First-principles data

Formula  Functional  Remark  Result
Ta3Sc on amorphous SiO2  DFT-r2SCAN  a learned potential made the glass  gate electrode EWF 3.62 eV; work function of the metal surface exposed by separating the interface 3.13 eV; work of separation W_sep without relaxation 3.37 J m⁻²
AlW on an a-SiO₂ substrate  DFT-r2SCAN  a learned potential made the glass  gate electrode EWF 3.98 eV; work function of the metal surface exposed by separating the interface 4.27 eV; work of separation W_sep without relaxation 0.782 J m⁻²
Ta₃Y on an a-Al₂O₃ substrate  DFT-r2SCAN  a learned potential made the glass; this method failed a lab check: effective work function on HfO₂  gate electrode EWF 3.43 eV
Pt on amorphous HfSiO4  DFT-r2SCAN  a learned potential made the glass; this method failed a lab check: effective work function on HfO₂  gate electrode EWF 5.32 eV
AlLa on an a-HfO₂ substrate  DFT-r2SCAN  a learned potential made the glass; this method failed a lab check: effective work function on HfO₂  gate electrode EWF 3.25 eV
Mn on an a-HfO₂ substrate  DFT-r2SCAN  a learned potential made the glass; this method failed a lab check: effective work function on HfO₂  gate electrode EWF 4.04 eV
WN on an a-ZrO₂ substrate  DFT-r2SCAN  a learned potential made the glass; this method failed a lab check: effective work function on HfO₂  gate electrode EWF 4.10 eV
Co₃Ir on an a-HfO₂ substrate  DFT-r2SCAN  a learned potential made the glass; this method failed a lab check: effective work function on HfO₂  gate electrode EWF 4.36 eV
Mg on an a-Al₂O₃ substrate  DFT-r2SCAN  a learned potential made the glass; this method failed a lab check: effective work function on HfO₂  gate electrode EWF 3.41 eV
LaSr on an a-Al₂O₃ substrate  DFT-r2SCAN  a learned potential made the glass; this method failed a lab check: effective work function on HfO₂  gate electrode EWF 3.28 eV
PbW on an a-HfO₂ substrate  DFT-r2SCAN  a learned potential made the glass; this method failed a lab check: effective work function on HfO₂  gate electrode EWF 4.13 eV
Fe₃Os on an a-Al₂O₃ substrate  DFT-r2SCAN  a learned potential made the glass; this method failed a lab check: effective work function on HfO₂  gate electrode EWF 4.52 eV
Ti3Ni on amorphous HfO2  DFT-r2SCAN  a learned potential made the glass; this method failed a lab check: effective work function on HfO₂  gate electrode EWF 3.56 eV
Cr₃Ca on an a-ZrO₂ substrate  DFT-r2SCAN  a learned potential made the glass; this method failed a lab check: effective work function on HfO₂  gate electrode EWF 3.55 eV
MoY on amorphous Al2O3  DFT-r2SCAN  a learned potential made the glass; this method failed a lab check: effective work function on HfO₂  gate electrode EWF 3.45 eV
AuIr on an a-ZrO₂ substrate  DFT-r2SCAN  a learned potential made the glass; this method failed a lab check: effective work function on HfO₂  gate electrode EWF 4.73 eV
BaTa on an a-ZrO₂ substrate  DFT-r2SCAN  a learned potential made the glass; this method failed a lab check: effective work function on HfO₂  gate electrode EWF 3.50 eV
Hf₃Sc on an a-ZrO₂ substrate  DFT-r2SCAN  a learned potential made the glass; this method failed a lab check: effective work function on HfO₂  gate electrode EWF 3.64 eV
Nb₃Zr on an a-ZrO₂ substrate  DFT-r2SCAN  a learned potential made the glass; this method failed a lab check: effective work function on HfO₂  gate electrode EWF 3.77 eV
Mg₃W on an a-SiO₂ substrate  DFT-r2SCAN  a learned potential made the glass  gate electrode EWF 3.40 eV; work function of the metal surface exposed by separating the interface 3.35 eV
BaNi on an a-SiO₂ substrate  DFT-r2SCAN  a learned potential made the glass  gate electrode EWF 2.81 eV; work function of the metal surface exposed by separating the interface 2.30 eV
La₃Si on an a-HfO₂ substrate  DFT-r2SCAN  a learned potential made the glass; this method failed a lab check: effective work function on HfO₂  gate electrode EWF 3.24 eV
NiPt on an a-SiO₂ substrate  DFT-r2SCAN  a learned potential made the glass  gate electrode EWF 4.74 eV; work function of the metal surface exposed by separating the interface 4.97 eV; work of separation W_sep without relaxation 0.541 J m⁻²
Rh₃Sr on an a-Al₂O₃ substrate  DFT-r2SCAN  a learned potential made the glass; this method failed a lab check: effective work function on HfO₂  gate electrode EWF 3.54 eV
Nb₃Ir on an a-ZrO₂ substrate  DFT-r2SCAN  a learned potential made the glass; this method failed a lab check: effective work function on HfO₂  gate electrode EWF 3.88 eV
Sc₃Al on an a-ZrO₂ substrate  DFT-r2SCAN  a learned potential made the glass; this method failed a lab check: effective work function on HfO₂  gate electrode EWF 3.56 eV
IrPt on an a-ZrO₂ substrate  DFT-r2SCAN  a learned potential made the glass; this method failed a lab check: effective work function on HfO₂  gate electrode EWF 5.04 eV
Pb₃Ir on an a-SiO₂ substrate  DFT-r2SCAN  a learned potential made the glass  gate electrode EWF 3.95 eV; work function of the metal surface exposed by separating the interface 3.85 eV; work of separation W_sep without relaxation 0.123 J m⁻²
AuCo on an a-ZrO₂ substrate  DFT-r2SCAN  a learned potential made the glass; this method failed a lab check: effective work function on HfO₂  gate electrode EWF 4.72 eV
Sc3Mo on amorphous HfO2  DFT-r2SCAN  a learned potential made the glass; this method failed a lab check: effective work function on HfO₂  gate electrode EWF 3.33 eV
ReW on an a-Al₂O₃ substrate  DFT-r2SCAN  a learned potential made the glass; this method failed a lab check: effective work function on HfO₂  gate electrode EWF 4.03 eV
TaTc on amorphous HfO2  DFT-r2SCAN  a learned potential made the glass; this method failed a lab check: effective work function on HfO₂  gate electrode EWF 3.88 eV